First-principles data

Within PBE+D3(BJ), berndtite (tin disulfide) (space group P-3m1) (at a pressure of 3 GPa) is found to have a unit-cell parameter a of 3.632 Å, a c of 5.467 Å, a mass density of 4.859 g cm⁻³, a mean nearest-neighbour distance of 2.564 Å, a shortest Sn–neighbor distance in the first coordination shell of 2.564 Å and a longest Sn bond length in the first coordination shell of 2.564 Å. When SnS2 (P-3m1) at ambient pressure is measured, the density is 4.5 g/cm³ (288 to 298 K). When SnS2 (hexagonal, P-3m1) at ambient pressure is measured, a = 3.65, c = 5.88 Å. Within PBEsol, sodium iodide (NaI) (space group Fm-3m) is found to have a unit-cell parameter a of 6.392 Å, a mass density of 3.812 g cm⁻³ and a mean nearest-neighbour distance of 3.196 Å. Measurements on it find a = 6.46 Å (300 K) and a density of 3.7 g/cm³ (293 K).